Simulation summary

Calculations on Ru(cyclo[CH2CHCHCHCHCH])(C6H6) on Ru(10-11) with rev-vdW-DF2 yield a shortest Ru_ads–Ru_surf distance of 2.32 Å, a nearest-neighbour C_ads–Ru_surf distance of 2.13 Å, a max. C-C bond length (adsorbate) of 1.53 Å and a longest Ru-C bond length in the adsorbate of 2.18 Å.